r²SCAN predicts that a (001)-oriented surface of barium gold iodide Ba$_2$AuI$_3$ [No. 11] has a surface energy σ of 0.22 J m⁻².

r²SCAN predicts that a (010)-oriented surface of titanium oxide Ti$_8$O$_{15}$ [No. 12] has a surface energy σ of 0.82 J m⁻².

r²SCAN gives a (111)-oriented surface of NbNiAl intermetallic [No. 216] (NM calculation) (remark: may be polar) a surface energy σ of 2.26 J m⁻².

r²SCAN gives the (100) surface of Fe5Pt4Au [P4/m] a surface energy σ of 2.08 J m⁻².

r²SCAN gives a (10$\bar{1}$)-oriented surface of barium tin oxide Ba$_5$Sn$_2$O$_9$ [No. 5] (remark: perhaps lowered by a distortion) a surface energy σ of 0.67 J m⁻².

r²SCAN predicts that a (11$\bar{2}$)-oriented surface of silver copper vanadium oxide Ag$_2$CuVO$_4$ [No. 9] has a surface energy σ of 0.51 J m⁻².

r²SCAN predicts that a (10$\bar{1}$0)-oriented surface of Ti$_3$Sc$_2$B$_2$C$_4$ [No. 194] has a surface energy σ of 2.70 J m⁻².

r²SCAN predicts that the (10-1) surface of PbLa7GaAl7O24 [P1] has a surface energy σ of 1.46 J m⁻².

PBEsol gives a (100)-oriented surface of PdPt$_3$Hg$_4$ intermetallic [No. 123] a surface energy σ of 1.12 J m⁻².

r²SCAN gives a (101)-oriented surface of manganese cobalt boride MnCo$_3$B$_2$ [No. 42] a surface energy σ of 2.65 J m⁻².

r²SCAN gives a (11$\bar{1}$)-oriented surface of α-bismuth tin oxide [No. 9] (remark: may be polar) a surface energy σ of 1.18 J m⁻².

r²SCAN gives the (20-1) surface of Na3Cu4O8 [P-1] a surface energy σ of 0.24 J m⁻².